We ran r2SCAN on an O vacancy with added H and F near the interface of amorphous Al₂O₃ on amorphous InGaZnO₄ (z = 0.2 Å into amorphous InGaZnO₄, with z = 0 at interface 1) (remark: one site in one model; this method missed its lab check) and found that its O–H interatomic distance, q = +2 is 0.968 angstrom, its O-H stretch harmonic vibrational frequency in the +2 charge state is 3674 1/cm, its O-H stretch wavenumber with anharmonic correction, charge +2 is 3464 1/cm, its harmonic ω(O-D) at charge state +2 is 2675 1/cm and its anharmonic O-D stretch wavenumber at charge state +2 is 2563 1/cm.
We ran r2SCAN on W on In's site with added H near the interface of amorphous HfO2 on amorphous In3GaZn2O8 (3.0 Å into the amorphous In3GaZn2O8 from interface 1) (remark: one site in one model; the passivant doesn't stay bonded at the defect; this method missed its lab check) and found that its O–H interatomic distance, q = +4 is 0.975 angstrom, its O-H stretch harmonic vibrational frequency in the +4 charge state is 3563 1/cm, its O-H stretch wavenumber with anharmonic correction, charge +4 is 3343 1/cm, its harmonic ω(O-D) at charge state +4 is 2594 1/cm and its anharmonic O-D stretch wavenumber at charge state +4 is 2477 1/cm.
We ran r2SCAN on V_O + SH near the interface of a-SiO₂ on a-InGaZnO₄ (model no. 2) (z = 0.5 Å into amorphous InGaZnO₄, with z = 0 at interface 1) (remark: one site in one model; the passivant doesn't stay bonded at the defect; this method missed its lab check) and found that its O–H interatomic distance, q = +1 is 0.970 angstrom, its O-H stretch harmonic vibrational frequency in the +1 charge state is 3681 1/cm, its O-H stretch wavenumber with anharmonic correction, charge +1 is 3500 1/cm, its harmonic ω(O-D) at charge state +1 is 2680 1/cm and its anharmonic O-D stretch wavenumber at charge state +1 is 2583 1/cm.
We ran r2SCAN on an O vacancy with one extra H atom near the interface between (001)-oriented bixbyite In₂O₃ and an amorphous Al₂O₃ overlayer (2.4 Å inside the bixbyite In₂O₃ layer, measured from interface 1) (remark: one site in one model; the passivant doesn't stay bonded at the defect; its depth differs with its charge; this method missed its lab check) and found that its O–H interatomic distance, q = +3 is 0.997 angstrom, its O-H stretch harmonic vibrational frequency in the +3 charge state is 3137 1/cm, its O-H stretch wavenumber with anharmonic correction, charge +3 is 2770 1/cm, its harmonic ω(O-D) at charge state +3 is 2284 1/cm and its anharmonic O-D stretch wavenumber at charge state +3 is 2094 1/cm.
We ran r2SCAN on a Si dangling bond (backed by three Si, a centre of the Pb family) with added OH near the interface of SiO2 on Si(001) (model 3) (0.9 Å into the Si from interface 1) (remark: one site in one model; this method missed its lab check) and found that its O–H interatomic distance, q = 0 is 0.971 angstrom, its O-H stretch harmonic vibrational frequency in the 0 charge state is 3575 1/cm, its O-H stretch wavenumber with anharmonic correction, charge 0 is 3314 1/cm, its harmonic ω(O-D) at charge state 0 is 2603 1/cm and its anharmonic O-D stretch wavenumber at charge state 0 is 2465 1/cm.
When an O vacancy with added H near the interface of amorphous Al2O3 on amorphous In3GaZn2O8 (1.3 Å into the amorphous In3GaZn2O8 from interface 1) is calculated with r2SCAN (remark: one site in one model; the passivant doesn't stay bonded at the defect; this method missed its lab check), the O–H interatomic distance, q = +3 is 1.010 angstrom, the O-H stretch harmonic vibrational frequency in the +3 charge state is 2837 1/cm, the O-H stretch wavenumber with anharmonic correction, charge +3 is 2338 1/cm, the harmonic ω(O-D) at charge state +3 is 2065 1/cm and the anharmonic O-D stretch wavenumber at charge state +3 is 1811 1/cm.
When an O vacancy with added H and F near the interface of amorphous HfO₂ on amorphous In₂O₃ (z = 0.0 Å into amorphous HfO₂, with z = 0 at interface 1) is calculated with r2SCAN (remark: one site in one model; this method missed its lab check), the O–H interatomic distance, q = +2 is 0.970 angstrom, the O-H stretch harmonic vibrational frequency in the +2 charge state is 3664 1/cm, the O-H stretch wavenumber with anharmonic correction, charge +2 is 3476 1/cm, the harmonic ω(O-D) at charge state +2 is 2668 1/cm and the anharmonic O-D stretch wavenumber at charge state +2 is 2567 1/cm.